Calculated properties

compound; space group; functional; remark; energy of mixing ΔE_mix (reference states: YScCu₂O₂Se₂ and YScCu₂O₂Te₂, both in space group P4mm) [meV per atom]
tetragonal Y₂Sc₂Cu₄O₄TeSe₃; I4mm; MS0; doubtful: it includes the strain energy of another functional's geometry; -0.279